Calculated properties

Task: estimate the DFT-PBEsol result for a sheet of GeSSe (remark: doubtful).
Answer: electron affinity 5.55 eV

Task: estimate the DFT-PBE result for a sheet of indium monotelluride.
Answer: electron affinity 4.03 eV

Task: estimate the PBEsol+D3 result for a sheet of Bi₂InSbS₆ (remark: doubtful).
Answer: electron affinity 4.91 eV

Q: What does DFT-PBE give for a sheet of SnBiSbSe₄ (remark: doubtful)?
A: The electron affinity is 4.97 eV.